Compound & Space group & Functional & R at λ = 450 nm [%] & R at λ = 550 nm [%] & R at λ = 633 nm [%] & R at λ = 650 nm [%] \\
\hline
MgGaSn2 & P4/mmm & r²SCAN & 82 & 82 & 85 & 86 \\
CoInSn$_{2}$Te & No. 123 & r2SCAN+rVV10 & 62 & 61 & 57 & 57 \\
MgCrON & No. 123 & r²SCAN & 32 & 26 & 24 & 24 \\
Zr$_{6}$RhGe$_{2}$ & No. 189 & r²SCAN & 51 & 55 & 53 & 55 \\
Ca$_{2}$Ni$_{4}$Sn$_{3}$Ge & No. 115 & r²SCAN & 38 & 51 & 61 & 62 \\
Ba2AuSn & P21/m & r²SCAN & 35 & 44 & 40 & 42 \\
DyRuB$_{2}$ & No. 62 & r²SCAN & 42 & 52 & 52 & 51 \\
InGaBi & No. 11 & r2SCAN+rVV10 & 81 & 78 & 77 & 76 \\
Mg2Pd8As & Immm & r²SCAN & 53 & 58 & 61 & 61 \\
CaPd$_{6}$Au$_{6}$ & No. 71 & r²SCAN & 50 & 54 & 57 & 58 \\
Mn3B2 & P4/mbm & r²SCAN & 51 & 59 & 63 & 63 \\
CrFeB$_{2}$ & No. 26 & r²SCAN & 52 & 54 & 55 & 55 \\